Simulation summary

1. ScIn15Sb16 in Cm: r2SCAN+rVV10 calculated band gap 0.44 eV
2. KCuIn2Se4 in Cmcm: r2SCAN+rVV10 calculated band gap 0.00 eV
3. TlNbF6 in R-3: HSE06 calculated band gap 5.26 eV
4. Ru2AlGe in Fm-3m: r2SCAN calculated band gap 0.00 eV
5. LaBi3Te6 in P21/m: G0W0 with spin-orbit coupling calculated band gap 0.44 eV
6. ZnInGaSe4 in I-4: HSE06 calculated band gap 2.17 eV
7. FeSn16(BF4)7F28 in Cm: HSE06 calculated band gap 2.98 eV
8. K2AgAs in Cmcm: HSE06 calculated band gap 1.82 eV